DFT results

1. gas-phase dissociative ionization e⁻ + TaCl3(NMe2) → TaCl3 + NMe2⁺ (rearranged) + 2 e⁻: PBE0-D3(BJ)//ωB97X-D3(BJ) (remark: not checked against measurements; a ground state's spin is unsure) thermochemical threshold energy at 0 K 9.68 eV
2. gas-phase dissociative ionization e⁻ + Hf(NMe2)(OH) → Hf(OH) + NMe2⁺ (rearranged) + 2 e⁻: PBE0-D3(BJ)//ωB97X-D3(BJ) (remark: not checked against measurements) thermochemical threshold energy at 0 K 9.69 eV
3. the gas-phase dissociative electron attachment e⁻ + WO2(NEt2)2 → WO2(NEt2)⁻ + NEt2: PBE0-D3(BJ)//ωB97X-D3(BJ) (remark: not checked against measurements) thermochemical threshold energy at 0 K 2.20 eV
4. gas-phase dissociative electron attachment e⁻ + Mg(EtCp)(OH) → Mg(EtCp)⁻ + OH: ωB97M-V//ωB97X-D3(BJ) (remark: not checked against measurements) thermochemical threshold energy at 0 K 3.60 eV
5. reaction Fe(CO)₄(N₂)(g) + e⁻ → Fe(CO)₄⁻(g) + N₂(g): ωB97M-V//ωB97X-D3(BJ) (remark: not checked against measurements; the double hybrid and the other functionals disagree) thermochemical threshold energy at 0 K -1.56 eV
6. the gas-phase dissociative ionization e⁻ + Cu(acac)(PMe3) → Cu(PMe3)⁺ + acac + 2 e⁻, acac: acetylacetonato: ωB97M-V//ωB97X-D3(BJ) (remark: not checked against measurements) thermochemical threshold energy at 0 K 9.38 eV
7. gas-phase ion-pair formation e⁻ + Cu(hfac)2 → Cu(hfac)⁺ + hfac⁻ + e⁻, hfac: hexafluoroacetylacetonato: r2SCAN-D4//ωB97X-D3(BJ) (remark: not checked against measurements) thermochemical threshold energy at 0 K 8.01 eV
8. gas-phase dissociative electron attachment e⁻ + YPhCl2 → YCl2⁻ + Ph: PBE0-D3(BJ)//ωB97X-D3(BJ) (remark: not checked against measurements) thermochemical threshold energy at 0 K 1.96 eV